DFT results

| Formula | Functional | Remark | Result |
|---|---|---|---|
| DyNiSb(110) deposited on SnO<sub>2</sub>(110) | r2SCAN+rVV10 with HSE06 band edges | 4f levels left out | valence band offset (DyNiSb relative to SnO<sub>2</sub>) 3.28 eV; conduction band offset (DyNiSb relative to SnO<sub>2</sub>) 0.862 eV |
| Im-3m Na(111) on R-3m CaGa2As2(10-14), fit 2 | r2SCAN+rVV10 | - | shortest nearest-neighbor distance across the interface 2.81 Å; interface dipole barrier -0.869 eV |
| MgGeP<sub>2</sub>(001) deposited on MoSe<sub>2</sub>(0001) | r2SCAN+rVV10 with HSE06 band edges | - | valence band offset (MgGeP<sub>2</sub> relative to MoSe<sub>2</sub>) 0.00404 eV; conduction band offset (MgGeP<sub>2</sub> relative to MoSe<sub>2</sub>) 0.688 eV |
| Pt<sub>2</sub>Si on SiGe(001) | r2SCAN | - | interfacial energy γ 0.377 J/m² |
| P63/mmc Co(10-11) on I-42m Cu2CdSiTe4(110) | r2SCAN+rVV10 | this method failed a lab check: work of separation | work of separation 1.70 J/m² |
| Cu<sub>3</sub>NbSe<sub>4</sub>(110)/CuGaS<sub>2</sub>(101) interface | r2SCAN+rVV10 | - | work of separation 0.715 J/m²; shortest nearest-neighbor distance across the interface 2.13 Å; interface dipole barrier -0.804 eV |
| Pb(100)/TeO<sub>3</sub>(11-20) interface, coincidence cell 2 | r2SCAN+rVV10 | this method failed a lab check: work of separation | work of separation 2.51 J/m² |
| β-Ga2O3/β-AlGaO3 on β-AlIn0.25Ga0.75O3(−201) | a dielectric-dependent hybrid + spin-orbit coupling | - | conduction band offset (β-AlGaO<sub>3</sub> relative to β-Ga<sub>2</sub>O<sub>3</sub>) 0.855 eV; calculated E<sub>g</sub>(β-Ga<sub>2</sub>O<sub>3</sub>) 5.10 eV; calculated E<sub>g</sub>(β-AlGaO<sub>3</sub>) 6.12 eV |
| BaWO<sub>4</sub>(001)/InP(100) interface | r2SCAN+rVV10 | - | work of separation 0.812 J/m²; shortest nearest-neighbor distance across the interface 2.37 Å; interface dipole barrier -0.884 eV |
| SnSb2Te4 on PtTe2 | HSE06 with r2SCAN's spin-orbit shift | - | calculated E<sub>g</sub>(PtTe<sub>2</sub>) 0.646 eV; calculated E<sub>g</sub>(SnSb<sub>2</sub>Te<sub>4</sub>) 0.585 eV |
| Ir3Mo on amorphous ZrO2 | r2SCAN | a learned potential made the glass | vacuum work function of the separated metal slab 4.71 eV; work of separation W<sub>sep</sub> without relaxation 2.51 J/m² |
| Sr<sub>2</sub>Si(100)/SrCN<sub>2</sub>(11-20) interface | r2SCAN+rVV10 | - | work of separation 0.757 J/m²; shortest nearest-neighbor distance across the interface 2.54 Å; interface dipole barrier 0.533 eV |